[Quantum ESPRESSO (PBE)] 20 um, 2.8E16/cm3 doped 3C-C drift region: breakdown voltage = 642 V, electrons' drift velocity at breakdown = 1.65 10⁷ cm/s, holes' ionisation threshold = 6.30 eV
[r²SCAN+rVV10] ThB2C in R-3m, #166: volume = 12.3 Å³/atom
[DFT-r2SCAN] Th3Au in P4/mmm, #123: volume = 29.3 Å³/atom
[DFT-PBE] AcSi2 in P6/mmm, (11-20) surface: surface energy = 0.64 J/m2
[VASP (PBEsol with hybrid band edges)] Al-doped 4H-SiC (10^17.7 cm⁻³) grown at 1400 °C with an anion share of 0.9: log10 of the holes per cm³ = 15.69, log10 of the compensating charge per cm³ = 12.57, supersaturation = -0.809 eV
[VASP (PBE+U)] Al10Ga26N36:Mg: level above the valence edge = 0.4290 eV, barrier to hole capture = 7.92e-05 eV, log10 of the hole capture coefficient = -4.63 cm³/s, DLTS peak temperature = 173 K
[r²SCAN+U] NaNi2MnO6 in C2, #5: largest atomic moment = 2.60 μB, magnetisation = 0.00 T, lead of parallel spins over the best other order = -14.1 meV per magnetic atom
[our DFT code (PBE)] Ir Σ5(310) with two O: boundary energy = -0.818 J/m², segregation energy = -1.75 eV per solute, boundary expansion = 1.12 Å
[G₀W₀@r²SCAN] AgHgSeBr in Pmma: calculated band gap by G0W0 = 2.12 eV
[DFT-r2SCAN] lutetium oxyfluoride in F-43m, #216, (211) surface: surface energy = 1.24 J/m2
[DFT-r2SCAN] Pb2LuNbO6 in R3, #146: hole self-trapping energy = 0.47 eV, depth of the self-trapped hole's level = 1.36 eV
[DFT-r2SCAN] TiCoGe in Pnma, #62: largest atomic moment = 0.91 μB, magnetisation = 0.24 T, size of the spin polarisation at Fermi level = 7 %, lead of parallel spins over the best other order = 6 meV per magnetic atom
[DFT-PBE] Ba2Ir in P-3m1, #164, (0001) surface: surface energy = 0.10 J/m2
[DFT-HSE06] KAuS in Cmcm: calculated least direct gap = 3.25 eV
[r²SCAN+rVV10] Li3Pd8Pb5 in Pm-3m, #221: volume = 17.5 Å³/atom
[DD-r²SCANH with spin-orbit coupling] TlMgP3O9 in P-6c2: excess of the least direct gap over the band gap by DD-r2SCANH = 0.18 eV
[our DFT code (r²SCAN)] CdTe, doped with 10^20.7 cm⁻³ Ag, grown at 300 °C with anion share 1 (remark: in holes, at the solubility limit): log10 of the doping limit per cm³ = 19.04
[DFT-r2SCAN] Cu3Au-type Pt3Sn, (211) surface: work function = 4.93 eV
[the study of a defect (r²SCAN, against HSE06's band edges, with one trapped carrier's self-interaction removed)] SbO(PO4) in C2/c, #15, H in an interstitial position: defect's formation energy in mid-gap, under the growth that favours it = -0.35 eV
[r²SCAN+rVV10] CuBeBr3 in P42/mnm, Se on Br's site: room-temperature width of the acceptor's emission band = 0.35 eV, defect's Huang-Rhys factor = 8.3
[DFT-r2SCAN] Na3NO4 in P-421c: magnetic moment = 0.00 μB/atom
[DFT-r2SCAN] Ni2GaSn2 in P-3m1, #164, (0001) surface, no spin: surface energy = 0.11 J/m2
[DFT-PBE] Ca2PdPt in Fm-3m, #225: magnetic moment = 0.00 μB/atom
[r²SCAN+rVV10] potassium metathiosilicate in C2/m, #12: formation energy = -1.31 eV/atom